Computed values

According to DFT-r2SCAN, Cu2B2Se3S in C2 (at 300 K) has a cubic forces at classical thermal displacements percent of harmonic of 16, a four phonon percent of heat carrying phonons scattering of 6 and a tunnelling percent of conductivity of 2.

According to r2SCAN+rVV10, Ca3Se2S in Immm (at 600 K) has a cubic forces at classical thermal displacements percent of harmonic of 24, a four phonon percent of heat carrying phonons scattering of 15 and a tunnelling percent of conductivity of 4.

At the DFT-r2SCAN level, the zinc tantalum niobium oxide ZnTaNbO6 in P21212 (T = 300 K) shows a cubic forces at classical thermal displacements percent of harmonic of 14, a four phonon percent of heat carrying phonons scattering of 5 and a tunnelling percent of conductivity of 17.

According to DFT-r2SCAN, ScGe in Cmcm (at 300 K) has a cubic forces at classical thermal displacements percent of harmonic of 14, a four phonon percent of heat carrying phonons scattering of 9 and a tunnelling percent of conductivity of 1.

According to DFT-r2SCAN, Cu3Sr2O4Br2 in I4/mmm (T = 600 K) has a cubic forces at classical thermal displacements percent of harmonic of 28, a four phonon percent of heat carrying phonons scattering of 17 and a tunnelling percent of conductivity of 17.

According to r2SCAN+rVV10, YAsS3 in Ama2 (T = 600 K) has a cubic forces at classical thermal displacements percent of harmonic of 27, a four phonon percent of heat carrying phonons scattering of 23 and a tunnelling percent of conductivity of 36.

According to r2SCAN+U, Ba2CoSi2O7 in C2/c (at 600 K) has a cubic forces at classical thermal displacements percent of harmonic of 21, a four phonon percent of heat carrying phonons scattering of 14 and a tunnelling percent of conductivity of 28.

According to DFT-r2SCAN, the rubidium thallium indium oxide Rb3TlIn2O6 in C2/m (T = 300 K) has a cubic forces at classical thermal displacements percent of harmonic of 20, a four phonon percent of heat carrying phonons scattering of 8 and a tunnelling percent of conductivity of 8.

At the DFT-r2SCAN level, Al3Na4Ge3O12Cl sodalite (T = 300 K) shows a cubic forces at classical thermal displacements percent of harmonic of 16, a four phonon percent of heat carrying phonons scattering of 11 and a tunnelling percent of conductivity of 9.

According to r2SCAN+rVV10, Gd2GeI2 in P-3m1 (at 600 K) has a cubic forces at classical thermal displacements percent of harmonic of 28, a four phonon percent of heat carrying phonons scattering of 15 and a tunnelling percent of conductivity of 2.

According to DFT-r2SCAN, CoSF in P2/m (T = 600 K) has a cubic forces at classical thermal displacements percent of harmonic of 26, a four phonon percent of heat carrying phonons scattering of 13 and a tunnelling percent of conductivity of 7.

According to DFT-r2SCAN, ordered In0.25Al0.75P in P-43m (T = 300 K) has a cubic forces at classical thermal displacements percent of harmonic of 16, a four phonon percent of heat carrying phonons scattering of 6 and a tunnelling percent of conductivity of 1.

According to DFT-r2SCAN, ilmenite-type ZnSiO3 in R-3 (at 300 K) has a cubic forces at classical thermal displacements percent of harmonic of 11, a four phonon percent of heat carrying phonons scattering of 7 and a tunnelling percent of conductivity of 4.

According to DFT-r2SCAN, the cesium nickel sulfide Cs2Ni3S4 in Fmmm (T = 300 K) has a cubic forces at classical thermal displacements percent of harmonic of 20, a four phonon percent of heat carrying phonons scattering of 10 and a tunnelling percent of conductivity of 3.

At the r2SCAN+rVV10 level, beta-K2Te2 in P63/mmc (at 300 K) shows a cubic forces at classical thermal displacements percent of harmonic of 29, a four phonon percent of heat carrying phonons scattering of 14 and a tunnelling percent of conductivity of 13.

At the r2SCAN+rVV10 level, Sc2CF2 in P-3m1 (T = 600 K) shows a cubic forces at classical thermal displacements percent of harmonic of 21, a four phonon percent of heat carrying phonons scattering of 11 and a tunnelling percent of conductivity of 11.

According to DFT-r2SCAN, the yttrium gold tin sulfide YAuSnS3 in Pnma (T = 300 K) has a cubic forces at classical thermal displacements percent of harmonic of 20, a four phonon percent of heat carrying phonons scattering of 17 and a tunnelling percent of conductivity of 11.

At the DFT-r2SCAN level, the gallium phosphide GaP in P42/mnm (T = 600 K) shows a cubic forces at classical thermal displacements percent of harmonic of 24, a four phonon percent of heat carrying phonons scattering of 22 and a tunnelling percent of conductivity of 1.

At the DFT-r2SCAN level, the calcium gallium aluminum oxide Ca2GaAlO5 in Ima2 (T = 300 K) shows a cubic forces at classical thermal displacements percent of harmonic of 15, a four phonon percent of heat carrying phonons scattering of 8 and a tunnelling percent of conductivity of 14.

At the r2SCAN+rVV10 level, Tl3AsS4 in Pnma (at 300 K) shows a cubic forces at classical thermal displacements percent of harmonic of 20, a four phonon percent of heat carrying phonons scattering of 22 and a tunnelling percent of conductivity of 41.

At the r2SCAN+U level, stibivanite-2O (VSb2O5) (T = 300 K) shows a cubic forces at classical thermal displacements percent of harmonic of 15, a four phonon percent of heat carrying phonons scattering of 17 and a tunnelling percent of conductivity of 10.

According to DFT-r2SCAN, MgO in P63/mmc (at 300 K) has a cubic forces at classical thermal displacements percent of harmonic of 12, a four phonon percent of heat carrying phonons scattering of 11 and a tunnelling percent of conductivity of 5.

According to r2SCAN+rVV10, the bismuth magnesium telluride Bi4MgTe7 in P-3m1 (T = 300 K) has a cubic forces at classical thermal displacements percent of harmonic of 22, a four phonon percent of heat carrying phonons scattering of 8 and a tunnelling percent of conductivity of 9.

At the DFT-r2SCAN level, τ4-Al3FeSi2 in Pbcn (T = 300 K) shows a cubic forces at classical thermal displacements percent of harmonic of 16, a four phonon percent of heat carrying phonons scattering of 4 and a tunnelling percent of conductivity of 9.

According to DFT-r2SCAN, CoP2 in P21/c (at 600 K) has a cubic forces at classical thermal displacements percent of harmonic of 17, a four phonon percent of heat carrying phonons scattering of 8 and a tunnelling percent of conductivity of 1.

According to DFT-r2SCAN, orthorhombic ZnSb in Pbca (at 300 K) has a cubic forces at classical thermal displacements percent of harmonic of 22, a four phonon percent of heat carrying phonons scattering of 9 and a tunnelling percent of conductivity of 6.

According to DFT-r2SCAN, the potassium neptunium nitride KNpN2 in C2/m (T = 300 K) has a cubic forces at classical thermal displacements percent of harmonic of 15, a four phonon percent of heat carrying phonons scattering of 7 and a tunnelling percent of conductivity of 1.

According to r2SCAN+U, MnMgAsO6 in P-31c (T = 300 K) has a cubic forces at classical thermal displacements percent of harmonic of 16, a four phonon percent of heat carrying phonons scattering of 2 and a tunnelling percent of conductivity of 4.

According to r2SCAN+U, FePO4F in C2/c (T = 300 K) has a cubic forces at classical thermal displacements percent of harmonic of 19, a four phonon percent of heat carrying phonons scattering of 16 and a tunnelling percent of conductivity of 9.

At the r2SCAN+U level, the tantalum vanadium oxide TaVO4 in P2/c (T = 600 K) shows a cubic forces at classical thermal displacements percent of harmonic of 21, a four phonon percent of heat carrying phonons scattering of 7 and a tunnelling percent of conductivity of 11.

At the r2SCAN+rVV10 level, the strontium calcium tin selenide Sr2CaSnSe4 in P2/m (T = 300 K) shows a cubic forces at classical thermal displacements percent of harmonic of 20, a four phonon percent of heat carrying phonons scattering of 16 and a tunnelling percent of conductivity of 12.

At the DFT-r2SCAN level, Ba2ZnScB3O9 in P-1 (T = 300 K) shows a cubic forces at classical thermal displacements percent of harmonic of 14, a four phonon percent of heat carrying phonons scattering of 8 and a tunnelling percent of conductivity of 14.